At the r²SCAN+rVV10 level, Zr(NMe2)4 adsorbed on chlorinated monoclinic HfO2(-111), with 2.3 terminal Cl and 6.9 bridging Cl per nm² (molecular adsorption, coverage 0.76 nm⁻²) shows a closest-contact distance between adsorbate Zr and surface Cl atoms not bonded to each other of 4.14 angstrom, a largest adsorption-induced change in Zr-N bond length of 0.012 angstrom and a largest adsorption-induced change in C-N bond length of -0.010 angstrom.
According to r²SCAN+rVV10, ZrCl4 adsorbate on Si(111) with a complete Si–Cl termination layer (molecular adsorption, coverage 0.87 nm⁻²) has a closest-contact distance between adsorbate Zr and surface Cl atoms not bonded to each other of 4.36 angstrom and a largest adsorption-induced change in Zr-Cl bond length of -0.003 angstrom.